* Ni2CuAuSn8 (No. 139): optB88-vdW (remark: doubtful: it includes the strain energy of another functional's geometry) formation energy referenced to the P4/mmm phases of NiCuSn4 and NiAuSn4 2.991 meV per atom